Calculated properties

rhombohedral Ga₂Al₂BAs₅ in R3m, No. 160 | HSE06 | calculated smallest direct gap: 0.831 eV | hole mass (harmonic mean over directions): 0.183 m_e
tetragonal PdPtAgGa in I4/mmm, No. 139 | PBEsol+DMFT | largest lasting moment of a d shell in the paramagnet: 0.007 μB | largest instantaneous moment of a d shell: 0.692 μB | mass enhancement of the quasiparticles: 1.009
Ga2AlB3N2Sb4 in Cm, on the lattice of Ga2AlB3N2As4 | PBEsol | mean distance to the nearest neighbour: 1.961 Å | mean distance from the Sb site to its first shell of neighbours: 2.346 Å
TiRu5 in P-62m | MS0 | calculated band gap: 0.00 eV
orthorhombic TaNbWSi₆ in Fmm2, No. 42 | PET-MAD-S 1.6 (machine-learned potential) | lowest optical phonon at the zone centre (negative if imaginary): 131.5 cm⁻¹
rhombohedral CaZrO₃ in R3̄c, No. 167 | LDA (VWN) | hole mass (harmonic mean over directions): 0.721 m_e
rhombohedral TiFeCo₃Au in R3m, No. 160 | r²SCAN+rVV10 (remark: doubtful) | density of states within about 0.4 eV of the Fermi level: 0.762 states/eV per atom | spin polarisation near the Fermi level: -41.82 % | largest spin moment on one atom: 2.857 μB | energy of mixing from TiCo4Au and TiFe4Au in the F-43m structure: -38.40 meV/atom
monoclinic Ba₄Ag₂AsP in P2/m, No. 10 | PBEsol (remark: doubtful: two programs disagree under PBEsol) | hole mass (harmonic mean over directions): 1.113 m_e
high-pressure clinoenstatite (MgSiO3) in C2/c, -2.25% biaxial strain in the (001) plane | PET-OMat-S (machine-learned potential) | energy relative to the unstrained cell: 6.808 meV/atom | mean in-plane stress, positive in tension: -4.977 GPa
hexagonal Zr₄GaC₂P in P6̄m2, No. 187 | r2SCAN | volume: 16.4 Å³/atom
monoclinic Mg₂SiTeSe₃ in Cm, No. 8 | r2SCAN | hole mass (harmonic mean over directions): 0.991 m_e | highest zone-centre vibration of the computed cell: 422.3 cm⁻¹ | energy of mixing from Mg2SiSe4 and Mg2SiTe4 in the I-42m structure: 8.751 meV/atom
BaMgAu in P4/nmm | LDA | density of states within about 0.2 eV of the Fermi level: 0.712 states/eV per atom
wurtzite BeO, [0001]–[11̄00] shear strain: +5.4% | r2SCAN | lowest optical phonon at the zone centre (negative if imaginary): 335.9 cm⁻¹ | mean lattice thermal conductivity at 300 K: 321.9 W/(m K) | lattice thermal conductivity across the c axis at 300 K: 328.5 W/(m K) | lattice thermal conductivity along the c axis at 300 K: 308.6 W/(m K) | mean lattice thermal conductivity at 300 K with a single isotope of each element: 328.7 W/(m K); vs expt.: unstrained BeO (P63mc): thermal conductivity = 270 W/(m K) (ceramic, 298 to 573 K), thermal conductivity = 2.5 W/(cm K) (approximate); unstrained BeO (bromellite, P63mc): thermal conductivity = 370 W/(m K) (in the basal plane)
triclinic HfTeSe₂S₂ in P1̄, No. 2 | rVV10 | volume: 25.8 Å³/atom
trigonal CuAsS in P3̄m1, No. 164, biaxial ε∥ = -1.6%, (101̄0) plane | r2SCAN | lattice constant c: 9.276 Å | density: 4.985 g/cm³ | mean distance to the nearest neighbour: 2.247 Å | shortest distance from S to its first shell of neighbours: 2.154 Å | longest distance from S to its first shell of neighbours: 2.255 Å | strain normal to the (10-10) plane: 1.776 %; vs expt.: unstrained CuAsS (lautite, Pna21): density = 4.9 g/cm³
trigonal MgCd₂S₃ in P3̄m1, No. 164, biaxial ε∥ = -0.5%, (0001) plane | HSE06 | calculated band gap: 1.89 eV